DFT results

Within r²SCAN, Nb on Be's site in wurtzite BeO (space group P63mc) (remark: may be far off, from a poor partition) is found to have a Bader charge on Nb for defect charge state q = +3 of 2.79 e, a Bader charge on Nb for defect charge state q = +2 of 2.40 e, a Bader charge on Nb for defect charge state q = +1 of 1.94 e, a Bader charge on Nb for defect charge state q = -1 of 0.86 e, a Bader charge on Nb for defect charge state q = -2 of 0.23 e and a Bader charge on Nb for defect charge state q = -3 of -0.49 e.

A Nb substitutional on Al (Nb_Al) in cubic Al4Sb3As (space group P-43m) (an ordered alloy) was studied in r2SCAN+rVV10, where its Bader charge on Nb for defect charge state q = +1 equals 1.16 e and its Bader charge on Nb for defect charge state q = 0 equals 1.05 e.

Nb on C's site in Si2CN4 (space group Aea2) was studied in r²SCAN, where its Bader charge on Nb for defect charge state q = +2 equals 2.36 e, its Bader charge on Nb for defect charge state q = +1 equals 2.28 e, its Bader charge on Nb for defect charge state q = 0 equals 2.25 e, its Bader charge on Nb for defect charge state q = -1 equals 2.26 e, its Bader charge on Nb for defect charge state q = -2 equals 2.26 e and its Bader charge on Nb for defect charge state q = -3 equals 2.22 e.